Calculated properties

Crystal & Case & Theory & Remark & Result \\
\hline
oxygen vacancy near the HfO₂/Si(001) interface & 1.1 Å into the amorphous HfO2 from interface 1, the upper (001) face of Si against HfO2, total charge +2, reaction: H in the O vacancy + H on a nearby anion → the vacancy + H2 & r2SCAN + harmonic transition-state theory & one path at one site in one model; the H2 is bound to the site; only H's modes are counted, with one too many at the saddle; no tunnelling; not checked against measurements & kinetic isotope effect on the forward rate, hydrogen over deuterium (at 125 °C) 2.1; kinetic isotope effect on the forward rate, hydrogen over deuterium (at 400 °C) 1.5 \\
Si dangling bond back-bonded to three N atoms near the interface of Si₃N₄ on the polar faces of Al₀.₂₅Ga₀.₇₅N & 1.0 Å into the amorphous Si3N4 from interface 2, the N face, (000-1), of Al0.25Ga0.75N against Si3N4, total charge 0, reaction: Si-H + HCl → Si-Cl + H2 & r2SCAN + harmonic transition-state theory & one path at one site in one model; only H's modes are counted; no tunnelling; not checked against measurements & kinetic isotope effect on the forward rate, hydrogen over deuterium (at 125 °C) 1.6; kinetic isotope effect on the forward rate, hydrogen over deuterium (at 400 °C) 1.4; kinetic isotope effect on the reverse rate, hydrogen over deuterium (at 125 °C) 2.0; kinetic isotope effect on the reverse rate, hydrogen over deuterium (at 400 °C) 1.8 \\